compound & symmetry & system & method & remark & result \\
\hline
NbW$_4$ & I4/mmm, no. 139 & - & SevenNet-0 (machine-learned potential) & - & E$_{form}$ -0.08 eV/atom \\
Al2NP & Pmc21 & at 8 GPa & r²SCAN & without LO-TO splitting & top zone-centre optical mode 727 cm^-1 \\
CaVB$_4$ & P6/mmm, no. 191 & - & r2SCAN+rVV10 & - & ρλ along the c-axis 19.40 10⁻¹⁶ Ω m² \\
CuHg$_2$GaTe$_2$SeS & P1, no. 1 & - & HISS+SOC & - & calculated electronic band gap 0.99 eV \\